First-principles data

Formula & Space group & Case & Theory & Remark & Defect formation energy [eV] \\
\hline
In4P3As & Amm2, orthorhombic & neutral phosphorus-site vacancy (site 1 of 2), vs. pure elements, 32 atoms/cell & PET-MAD-S 1.6 (machine-learned potential) & - & 2.55 \\
Sb4S3SeTe2 & - & neutral Te vacancy (6-fold site) in a sheet, 20-atom cell, from the pure elements & PBEsol & - & 1.37 \\
Mg2Zn3SeTe4 & Cm, monoclinic & neutral tellurium-site vacancy (site 4 of 4), vs. pure elements, 30 atoms/cell & PBE & - & 3.07 \\
InGa2Al3N6 & P3m1, trigonal & neutral aluminum-site vacancy (site 3 of 3), vs. pure elements, 36 atoms/cell & PBEsol & - & 8.91 \\
ScAlN2 & Pmmm, orthorhombic & neutral aluminum-site vacancy, biaxially strained by +1.6% in the (100) plane ({110} in cubic notation), cell of 64 atoms, elemental reference states & PBEsol & - & 5.49 \\
InGa3Te2S2 & P3m1, trigonal & neutral antisite sulfur on the tellurium sublattice (site 1 of 2), vs. pure elements, 32 atoms/cell & LDA & doubtful: it includes the strain energy of another functional's geometry & -0.79 \\
Nb2CN & P-3m1, trigonal & neutral nitrogen-site vacancy, referenced to the elemental phases, 36 atoms per supercell, biaxial ε∥ = +2% in (0001) & LDA & doubtful: it includes the strain energy of another functional's geometry & 2.33 \\
LiRuIn2 & Fm-3m, cubic & neutral ruthenium-site vacancy, vs. pure elements, 32 atoms/cell & r2SCAN+D3(BJ) & - & -0.09 \\